Calculated properties

C₁₀H₁₄O₄Pd (P2₁/c, monoclinic) by HSE06 => calculated E_gap 3.84 eV
GeSc₂ (P4/nmm, tetragonal) by r2SCAN => bare plasma frequency ωpl 2.15 eV, Fermi velocity vF (rms) 2.60 ×10⁵ m/s, ρλ 30.0 ×10⁻¹⁶ Ω m², minimum plasma frequency 1.97 eV, maximum Drude plasma frequency 2.24 eV, ρ × λ (best axis) 27.3 ×10⁻¹⁶ Ω m²
C₂₇H₂₇NO₄ (P1, triclinic) by r2SCAN+rVV10 => valence-band separation Ev1 − Ev2 0.08 eV
CaCoO₆Os (P312, trigonal) by HSE06 => calculated minimum vertical gap between the valence and conduction bands 1.50 eV
CaYNi2P2 (P-3m1) by r2SCAN => principal component of the electric field gradient at the nickel site 4.14 ×10²¹ V/m², EFG asymmetry (Ni) 0.00, Ni quadrupolar coupling magnitude 16.2 MHz, highest Ni NQR frequency 8.11 MHz, principal component of the electric field gradient at the phosphorus site -0.11 ×10²¹ V/m², EFG asymmetry (P) 0.00
Cu₂O₅Y₂ (C2/m, monoclinic) by r2SCAN => shear elastic modulus 62.5 GPa, elastic modulus 164 GPa, ν 0.31, theoretical density 5.85 g/cc, inverse volume compressibility 134 GPa, AU 2.6
O₆RuSr₂Ti (P4/mmm, tetragonal) by HSE06 => calculated band gap in one spin channel 1.66 eV
6H-perovskite Ba₃Ir₂O₉Zr by r2SCAN => CIE 1976 lightness 58, a* -13, CIELAB yellow-blue coordinate b* 22, C*ab 25
Cr₄CuMnS₈ (F4̄3m, cubic) by r2SCAN => volume dependence of the magnetic moment, ∂ln m/∂ln V 0.44, inverse volume compressibility 93.1 GPa
La5Co2B6 (R-3m) by r2SCAN => C_abs/V of a small sphere in water (400–700 nm) 11 μm²/μm³, C_abs/V of a small sphere in water (700–1350 nm) 3.2 μm²/μm³
CaTeO₄ (calcium tellurate) (P2/c, monoclinic) by r2SCAN => r2SCAN-calculated gap in the absence of spin-orbit effects 2.70 eV
Ag₄Ga₂In₅ (P1̄, triclinic) by r2SCAN => principal component of the electric field gradient at the gallium site -5.12 ×10²¹ V/m², EFG asymmetry (Ga) 0.17, Ga quadrupolar coupling magnitude 21.1 MHz, highest Ga NQR frequency 10.6 MHz
AgBr₄Cl₂CuRb₂ (I4/mmm, tetragonal) by r2SCAN+U+rVV10 => Br quadrupolar coupling magnitude 345 MHz, highest Br NQR frequency 173 MHz, principal component of the electric field gradient at the chlorine site 18.7 ×10²¹ V/m², EFG asymmetry (Cl) 0.00, Cl quadrupolar coupling magnitude 37.0 MHz, highest Cl NQR frequency 18.5 MHz
Cu₃MnS₂Se₂ (C2, monoclinic) by r2SCAN => principal component of the electric field gradient at the manganese site -1.86 ×10²¹ V/m², EFG asymmetry (Mn) 0.92, Mn quadrupolar coupling magnitude 14.8 MHz, highest Mn NQR frequency 3.97 MHz, principal component of the electric field gradient at the selenium site -0.65 ×10²¹ V/m², EFG asymmetry (Se) 0.68
Ba₂GaNi (R3m, rhombohedral) by r2SCAN+rVV10 => mean atomic volume 35.1 Å3/atom
Al₁₂Re (Im3̄, cubic) by r2SCAN => mean atomic volume 16.1 Å3/atom
Y2HfIr2In3 (Amm2) by r2SCAN => Y 4d orbital occupancy per atom 2.1, occupied Y 4d band center relative to the Fermi level -2.44 eV, Hf 5d orbital occupancy per atom 2.9, occupied Hf 5d band center relative to the Fermi level -2.78 eV, Ir 5d orbital occupancy per atom 8.1, occupied Ir 5d band center relative to the Fermi level -2.57 eV
Nb₂Ta (I4/mmm, tetragonal) by r2SCAN => Ta 5d partial density of states at the Fermi level per eV per Ta atom 1.10, Nb 4d partial density of states at the Fermi level per eV per Nb atom 1.12
NaNiP₂Re (I4̄m2, tetragonal) by r2SCAN => enthalpy of formation -0.50 eV per atom
Ga₂MgZn₆ (Immm, orthorhombic) by r2SCAN => enthalpy of formation 0.04 eV per atom
AuBaTe₃Y (P2₁/m, monoclinic) by r2SCAN+rVV10 => enthalpy of formation -1.44 eV per atom
As₂Ca₄Sb (I4̄2d, tetragonal) by r2SCAN+rVV10 => As 4p orbital occupancy per atom 4.8, occupied As 4p band center relative to the Fermi level -1.26 eV
IrP₂Zr₆ (P6̄2m, hexagonal) by r2SCAN => hyperbolic window width 0.00 eV, mean imaginary dielectric constant ε₂ due to interband transitions at wavelengths of 800 to 2500 nm 41
Ge₃Ni₂Y₃ (Cmcm, orthorhombic) by r2SCAN => resistivity–mean free path product along the worst axis 44.4 ×10⁻¹⁶ Ω m²